Calculated properties

NiAl (space group R-3m, #166), (11-20) surface plane, thickness t = 6.8 Å by DFT (PBEsol) -> mean distance to the closest neighbouring atom 2.434 Å, film thickness (nucleus to nucleus) 5.579 Å, minimum atomic pair distance r_min 2.350 Å
ZrNbN2 (space group P-6m2, #187), (11-20) surface plane, thickness t = 6.1 Å by DFT (PBEsol) -> mean distance to the closest neighbouring atom 2.089 Å, film thickness (nucleus to nucleus) 4.553 Å, minimum atomic pair distance r_min 2.001 Å
1T-PtTe2, (11-20) surface plane, thickness t = 4.1 Å by DFT (PBE) -> mean distance to the closest neighbouring atom 2.591 Å, film thickness (nucleus to nucleus) 1.779 Å, minimum atomic pair distance r_min 2.591 Å
rock-salt PbTe (space group Fm-3m, #225), (110) surface plane, thickness t = 4.6 Å by DFT (PBE) -> mean distance to the closest neighbouring atom 3.057 Å, film thickness (nucleus to nucleus) 2.450 Å, minimum atomic pair distance r_min 3.057 Å